Calculated properties

Calculations on Ga3Ni2Li2 (R-3m, #166) with r2SCAN yield a heat of formation of -0.38 eV/atom.

With r2SCAN, we obtain for ordered BaSrTa1.5Nb0.5O7 (Cm, #8) a heat of formation of -3.30 eV/atom.

Calculations on NbLa7 (Fm-3m, #225) with LDA yield a heat of formation of 0.22 eV/atom.

With r²SCAN+U, we obtain for NiRbIO6 (P312, #149) a heat of formation of -0.86 eV/atom.

Calculations on Ru3Pr2Ge5 (P4/mnc, #128) with PBEsol yield a heat of formation of -0.67 eV/atom.

With r2SCAN, we obtain for Mg5Cr7O16 (Cmm2) a heat of formation of -2.64 eV/atom.

Calculations on SrAs2O6 (P-31m, #162) with SCAN yield a heat of formation of -1.95 eV/atom.

With r2SCAN, we obtain for ZnTa2N (P-3m1, #164) a heat of formation of -0.65 eV/atom.